DFT results

Task: estimate the DFT (r2SCAN) result for SnPbGe5Se5Te2 (space group Imm2) (remark: doubtful: the cell and its end members may not have kept one structure).
Answer: energy of mixing ΔE_mix (reference states: Sn₂Ge₅Se₅Te₂ and Pb₂Ge₅Se₅Te₂, both in space group Imm2) -0.823 meV per atom